Calculated properties

Compound & Space group & Method & Result \\
\hline
ordered CuHgGaTe0.5S2.5 & P1 & PET-OMAD-S (machine-learned potential) & bulk modulus 65 GPa \\
Pt2TiCaGe & I-4m2 & revTPSS & volume 18.7 Å³ per atom \\
NiPd2In3 & P-3m1 & HSE06 & calculated band gap 0.00 eV \\
In3AuCu2Pd3Hf3 & Imm2 & PET-OMAD-S (machine-learned potential) & volume 17.0 Å³ per atom \\